{"compound": "AlInSb2(11-20) surface", "space_group": "No. 160", "system": "thickness t = 11.4 Å", "method": "PET-MAD-S 1.6 (machine-learned potential)", "surface energy σ [J m⁻²]": 0.53}
{"compound": "VNbO4", "space_group": "I41md", "system": "(110) surface, 4.7 Å film", "method": "DFT (PBEsol)", "surface energy σ [J m⁻²]": 1.06}
{"compound": "Cd2PI", "space_group": "P3m1", "system": "(11-20) surface, 4.3 Å film", "method": "PET-MAD-S 1.6 (machine-learned potential)", "surface energy σ [J m⁻²]": 0.23}
{"compound": "Co2NiSi6(100) surface", "space_group": "No. 139", "system": "thickness t = 3.8 Å", "method": "SevenNet-l3i5 (machine-learned potential)", "surface energy σ [J m⁻²]": 1.55}
{"compound": "MgO2Zn(11-20) surface", "space_group": "No. 156", "system": "thickness t = 9.9 Å", "method": "rigid-ion Morse (force field)", "surface energy σ [J m⁻²]": 1.27}
{"compound": "AgMo4(010) surface", "space_group": "No. 69", "system": "thickness t = 8.8 Å", "method": "DFT (PBE)", "surface energy σ [J m⁻²]": 2.14}
{"compound": "beta-cobalt aluminide(110) surface", "system": "thickness t = 18.1 Å", "method": "PW91", "remark": "doubtful: it includes the strain energy of another functional's geometry", "surface energy σ [J m⁻²]": 2.08}
{"compound": "tellurium-I(0001) surface", "system": "thickness t = 11.9 Å", "method": "revPBE", "remark": "doubtful: it includes the strain energy of another functional's geometry", "surface energy σ [J m⁻²]": 0.25}
{"compound": "wurtzite cadmium sulfide(11-20) surface", "space_group": "No. 186", "system": "thickness t = 4.2 Å", "method": "DFT (PBE)", "surface energy σ [J m⁻²]": 0.27}
{"compound": "MgZn3O4", "space_group": "Cm", "system": "(010) surface, 4.9 Å film", "method": "DFT-LDA", "remark": "doubtful: it includes the strain energy of another functional's geometry", "surface energy σ [J m⁻²]": 1.53}
{"compound": "hexagonal lithium antimonide(0001) surface", "space_group": "No. 194", "system": "thickness t = 8.3 Å", "method": "RPBE+D3", "surface energy σ [J m⁻²]": 0.55}
{"compound": "rhombohedral Bi", "space_group": "R-3m", "system": "(0001) surface, 11.6 Å film", "method": "PET-OMAD-S (machine-learned potential)", "surface energy σ [J m⁻²]": 0.27, "experimental value": "Bi (phase not stated): mean surface energy 0.5 J/m² (513 K)"}